First-principles data

We ran r2SCAN on monoclinic Li2WO4·H2O (Cc) and found that its formation enthalpy is -1.98 eV per atom. When a (010)-oriented surface of monoclinic Sc8Co2Ru (C2/m) (without spin polarization) is calculated with r2SCAN+rVV10, the E_surf is 1.57 J/m^2. When Ge-III is calculated with HSE06, the formation enthalpy is 0.17 eV per atom. We ran r2SCAN on orthorhombic In2AlP3 (Cmc21) and found that its volumetric mass density is 4.07 g/cm^3, its energy relative to competing phases is 4 meV per atom and its cohesive energy Ec is 3.59 eV per atom.